Computed values

With DFT (PBEsol), we obtain for a (001) film of ScGaAl (about 8 Å thick (on the ordered crystal's own axes)) a lattice constant a of 4.052 Å, a unit cell dimension b of 6.600 Å, a mean nearest-neighbor separation of 2.643 Å and a thickness d from the bottommost to the topmost atom of 6.612 Å.
With DFT (r2SCAN), we obtain for Ga_{Be} in Be2Hf (P6/mmm) (1 in 24) a lattice constant a of 3.798 Å, a c lattice constant of 3.167 Å, a mean distance between the dopant and its 3 nearest neighbours of 2.250 Å and a relative change in volume per atom of 1.143 %.
Calculations on MgLa2Pt2Al3 (Cm) with DFT (r2SCAN) yield a lattice constant a of 11.13 Å, a unit cell dimension b of 4.283 Å, a c lattice constant of 7.322 Å, a volumetric mass density of 7.358 g cm⁻³, a mean nearest-neighbor separation of 2.700 Å and a lattice parameter β (conventional cell) of 90.27 °.
Calculations on Cd_{Al} (next to 5 Al, 4 Ni, 4 Ru and 1 Ti) in TiRu2NiAl2 (P4mm) (1 in 8) with DFT (r2SCAN) yield a lattice constant a of 3.041 Å, a c lattice constant of 8.768 Å, a mean distance between the dopant and its 14 nearest neighbours of 2.806 Å and a relative change in volume per atom of 1.661 %.
With DFT (PBEsol), we obtain for Fe_{Cu} in YZrCu4Si4 (P4/mmm) (25% Fe) a lattice constant a of 3.819 Å, a c lattice constant of 9.918 Å, a mean distance between the dopant and its 4 nearest neighbours of 2.290 Å and a relative change in volume per atom of -1.021 %.
With DFT (r2SCAN), we obtain for LiCu2TaSe4 (P-42m) a lattice constant a of 5.660 Å and a c lattice constant of 6.253 Å.
With r2SCAN+rVV10, we obtain for Co_{Sn} (6-fold site) in tritin tetroxide (P2_1/c) (1 in 12) a lattice constant a of 7.889 Å, a unit cell dimension b of 4.733 Å, a c lattice constant of 5.770 Å, a mean distance between the dopant and its 6 nearest neighbours of 2.013 Å and a relative change in volume per atom of -4.950 %.
With DFT (r2SCAN), we obtain for Si substituting for Ga (site 2 of 2) in Sc3In3Ga2N8 (P2/m) (1 in 4) a lattice constant a of 5.531 Å, a unit cell dimension b of 6.319 Å, a c lattice constant of 5.581 Å, a mean distance between the dopant and its 6 nearest neighbours of 2.095 Å and a relative change in volume per atom of 0.325 %.
Calculations on Y2Sb (I4/mmm) with DFT (r2SCAN) yield a lattice constant a of 4.446 Å and a c lattice constant of 17.02 Å.
With DFT (r2SCAN), we obtain for BaCuAs (P2_13) a lattice constant a of 6.705 Å.
Calculations on Fe_{Ni} in MgLaNi2Si2 (C2/m) (1 in 8) with DFT (r2SCAN) yield a lattice constant a of 7.108 Å, a unit cell dimension b of 4.105 Å, a c lattice constant of 7.007 Å, a mean distance between the dopant and its 7 nearest neighbours of 2.477 Å and a relative change in volume per atom of 0.481 %.
Calculations on Ta_{U} in cesium hexabromouranate(IV) (Fm-3m) (1 in 4) with DFT (PBEsol) yield a lattice constant a of 10.92 Å, a mean distance between the dopant and its 6 nearest neighbours of 2.555 Å and a relative change in volume per atom of -2.022 %.